| Compound | Symmetry | Theory | Ratio of POP to total scattering rate for electrons in the pristine crystal at T = 900 K [%] | Ratio of the maximum n-type power factor along the best axis to the worst-axis power factor at the same carrier concentration (AMSET, 900 K) | AMSET power factor at 900 K and optimal electron doping along the most favourable axis [μW/(cm K²)] | Electron conductivity σn at 900 K (10¹⁹ electrons/cm³, AMSET) [S/cm] | Electron mobility at n = 10¹⁹ cm⁻³ and 900 K (AMSET) [cm2/V·s] |
|---|---|---|---|---|---|---|---|
| Tl2Cu2SnS4 | #72 | AMSET without the carriers' screening of phonons (r2SCAN's bands fitted to HSE06's, with spin-orbit coupling) | 99 | 2.9 | 4.7 | 14 | 9 |